{"formula": "Ta3VN4", "sg": "P-6m2, no. 187", "case": "neutral vacancy on the Ta sublattice (site 2 of 2), 32-atom cell", "xc": "TPSSh", "remark": "doubtful", "calculated gap between filled and empty levels [eV]": 0.078, "net spin moment of the cell [μB]": 1}
{"formula": "Mg2PN3", "sg": "Cmc21", "case": "Ti substituting for Mg, 1 in 12", "xc": "r2SCAN50", "calculated gap between filled and empty levels [eV]": 5.779, "net spin moment of the cell [μB]": 2, "largest spin moment on one atom [μB]": 1.448}
{"formula": "ordered Hg0.75Zn0.25Te", "sg": "R3m, no. 160", "xc": "HSEsol", "calculated gap between filled and empty levels [eV]": 0.181}
{"formula": "ordered SnW0.5Mo0.5S4", "sg": "P3m1, no. 156", "case": "neutral vacancy on the Sn sublattice (site 1 of 2), 36-atom cell", "xc": "TM", "calculated gap between filled and empty levels [eV]": 0.000}
{"formula": "macedonite (lead(II) titanate)", "case": "Cr substitutional on Ti, 1 in 8", "xc": "HSE06 hybrid DFT", "calculated gap between filled and empty levels [eV]": 1.497, "net spin moment of the cell [μB]": 2, "largest spin moment on one atom [μB]": 2.080}
{"formula": "In4Ga4As3Sb5", "sg": "Cm", "xc": "optB86b-vdW", "calculated gap between filled and empty levels [eV]": 0.000}
{"formula": "Ga7NP2As4", "sg": "P1, no. 1", "xc": "DFT (PBEsol)", "calculated gap between filled and empty levels [eV]": 0.104}
{"formula": "Ga4As3Bi", "sg": "P-43m, no. 215", "case": "Sn substitutional on As, 1 in 12", "xc": "vdW-DF2", "calculated gap between filled and empty levels [eV]": 0.000}
{"formula": "Ba3MgFe2O9", "sg": "P-3m1, no. 164", "case": "neutral vacancy on the Ba sublattice (site 2 of 2), 30-atom cell", "xc": "HSE06 hybrid DFT", "calculated gap between filled and empty levels [eV]": 0.000, "largest spin moment on one atom [μB]": 2.631}
{"formula": "Sn3S4Se2", "case": "P substitutional on Se in a sheet, 25% P", "xc": "SCAN", "calculated gap between filled and empty levels [eV]": 0.000}
{"formula": "ordered Cd0.6Hg0.4S0.2Te0.8", "sg": "P1, no. 1", "case": "In substitutional on Cd (next to 4 Te), 1 in 9", "xc": "DFT (PBEsol)", "calculated gap between filled and empty levels [eV]": 0.000}
{"formula": "distrontium stannate", "sg": "Cmce, no. 64", "case": "P substitutional on O (4-fold site), 1 in 16", "xc": "DD-r2SCANH", "calculated gap between filled and empty levels [eV]": 2.499, "net spin moment of the cell [μB]": 1, "largest spin moment on one atom [μB]": 0.495}
{"formula": "Pb8Se3Te5", "sg": "P-4m2", "case": "neutral Te vacancy (site 4 of 4), 32-atom cell", "xc": "r2SCAN meta-GGA", "calculated gap between filled and empty levels [eV]": 0.000}
{"formula": "Al6NAsSb4", "sg": "C2, no. 5", "xc": "WC", "calculated gap between filled and empty levels [eV]": 0.000}
{"formula": "Tl5Te2Br", "sg": "I4/mcm, no. 140", "case": "neutral vacancy on the Br sublattice, 32-atom cell", "xc": "r2SCAN meta-GGA", "calculated gap between filled and empty levels [eV]": 0.000}
{"formula": "orthorhombic dicadmium stannate", "case": "Co substitutional on Cd, 1 in 8", "xc": "HSE06 hybrid DFT", "calculated gap between filled and empty levels [eV]": 1.886, "net spin moment of the cell [μB]": 3, "largest spin moment on one atom [μB]": 2.727}
{"formula": "Cd2BiAsO6", "sg": "Cmc21", "case": "neutral Cd interstitial, 40-atom cell", "xc": "r2SCAN50", "calculated gap between filled and empty levels [eV]": 3.588}
{"formula": "ZrPdSi", "sg": "Pnma, no. 62", "case": "Li substitutional on Si, 1 in 8", "xc": "HSE06 hybrid DFT", "calculated gap between filled and empty levels [eV]": 0.000}
{"formula": "α-PbO2-type SnO2", "sg": "Pbcn", "case": "Au substituting for Sn, 12.5% Au", "xc": "PBEsol+SOC", "calculated gap between filled and empty levels [eV]": 0.000}
{"formula": "vanadium(II) selenide", "sg": "Cmcm, no. 63", "case": "Co substitutional on vanadium, 1 in 16", "xc": "HSE06 hybrid DFT", "calculated gap between filled and empty levels [eV]": 1.851, "net spin moment of the cell [μB]": 0.000, "largest spin moment on one atom [μB]": 2.622}
{"formula": "MgZn6Se5Te2", "sg": "R3m, no. 160", "case": "Fe substitutional on Zn (site 2 of 6), 1 in 18", "xc": "DFT (PBEsol)", "remark": "doubtful: the moment doesn't fit the electron count, so bands are partly filled on this k-mesh", "calculated gap between filled and empty levels [eV]": 0.000}
{"formula": "Li2FeBr4", "sg": "Cmmm, no. 65", "case": "neutral vacancy on the Br sublattice (4-fold site), 28-atom cell", "xc": "HISS", "calculated gap between filled and empty levels [eV]": 0.128, "net spin moment of the cell [μB]": 15, "largest spin moment on one atom [μB]": 3.640}
{"formula": "AlB3N4", "sg": "P-43m, no. 215", "case": "neutral N self-interstitial, 32-atom cell", "xc": "MN15", "calculated gap between filled and empty levels [eV]": 3.562, "net spin moment of the cell [μB]": 1, "largest spin moment on one atom [μB]": 0.377}
{"formula": "high-pressure uranic oxide", "case": "Nb substitutional on U, 1 in 8", "xc": "HSE06 hybrid DFT", "calculated gap between filled and empty levels [eV]": 2.231, "net spin moment of the cell [μB]": 1, "largest spin moment on one atom [μB]": 0.691}